Task: estimate the r2SCAN+rVV10 result for antipolar orthorhombic (Pbca) ZrO2 with Sn on 6.25% of cation sites and uncompensated O vacancies on 1.56% of O sites (no applied stress, one SQS realization with cell contents Zr30Sn2O63).
Answer: mean Bader net atomic charge on tin 2.03 e, mean Bader net atomic charge on zirconium 2.69 e and mean Bader net atomic charge on oxygen -1.34 e